Computed values

triclinic Cu₃O₁₆W₄Zn (No. 1) by r2SCAN+U → MFP above which phonons contribute half of κ_L at 300 K from the Boltzmann transport equation with r²SCAN+U 23.5 nm, four-phonon contribution to the total scattering rate of heat-carrying phonons at 300 K (BTE, r2SCAN+U) 12.0 %, proportion of r2SCAN+U κ_lat remaining with grain-boundary scattering in 50 nm grains at 300 K 67.4 %
tetragonal Au₂CaMg₄ (No. 136) by r2SCAN → compression modulus 56 GPa
orthorhombic Ag₃In₂Rb (No. 63) by r2SCAN → E_form -0.09 eV per atom
rutile-type F₂Pd by HSE06 → calculated electronic band gap 3.20 eV
Pd3Ag5 (R-3m) by r2SCAN+rVV10 → red-green coordinate a* minus yellow-blue coordinate b* -1.4
cubic S₂Si (No. 227), temperature: 300, mass of: Si, mass: 72.6 by Boltzmann equation in r2SCAN, with Si's mass set to 72.6 → orientation-averaged phonon thermal conductivity at 300 K from the Boltzmann transport equation using r²SCAN and a modified mass for one element 9.38 W/mK, r2SCAN Boltzmann-transport lattice thermal conductivity κ_l along the best-conducting direction at 300 K after mass substitution on one element 9.38 W/mK, lattice thermal conductivity along the least conductive direction at 300 K (BTE, r2SCAN, one element's atomic mass modified) 9.38 W/mK, lattice thermal conductivity anisotropy κ_max/κ_min at 300 K with one element's mass changed (BTE, r2SCAN) 1.00, orientationally averaged lattice thermal conductivity κ_l at 300 K with monoisotopic elements and mass substitution on one species (Peierls–Boltzmann equation, r2SCAN) 9.49 W/mK, average phonon linewidth-to-frequency ratio at 300 K from the r2SCAN Boltzmann transport equation with the mass of one element modified 1.35 %
tetragonal NbO₅V (No. 129) by r2SCAN → compression modulus 94 GPa
orthorhombic Ag₂CaGa (No. 62) by r2SCAN → average volume per atom 20.7 Å³/atom
monoclinic Gd₂O₁₅W₄ (No. 14) by r2SCAN → E_form -2.71 eV per atom
ε-Ag₂O₁₁V₄ by r2SCAN+rVV10 → compression modulus 92 GPa
AgCuHgSnS4 (I-4) by r2SCAN+rVV10 → theoretical density 5.69 g/cm^3, formation energy with respect to competing phases 15 meV per atom, atomization energy per atom 3.32 eV per atom
L12 MnPt₃ (No. 221) by r2SCAN → ratio of the second-largest to the largest principal plasma energy 1, flat-surface absorptance averaged over the solar spectrum 35 %, luminous transmittance in daylight (10 nm film) 19 %, −ε′/ε″ (633 nm) 0.17, reflectance R at λ = 633 nm 58 %, 633 nm reflectivity contrast between light polarizations 0 points